crystal & case & functional & remark & ¹⁷O quadrupole coupling C_Q (eQV_zz/h) [MHz] \\
\hline
a-InGaZnO4 (low density, 5.24 g/cc) & O atom (bonded to 2 In and 2 Ga; to 2 In and 1 Ga without the defect; 2.61 Å from the defect) at an O vacancy holding one H (charge -1; as H on metal; the missing O was bonded to 1 In, 1 Ga and 1 Zn; nearest metals Ga at 1.7 Å, Zn at 1.9 Å, Zn at 2.9 Å, In at 3.2 Å and In at 3.6 Å) & LAK on r²SCAN geometries & such values missed their lab check; a learned potential made the glass; it may ionize in a larger cell; metals trap two of the electrons, and in HSE06 such forms are almost never as stable as charge +1 & 2.12 \\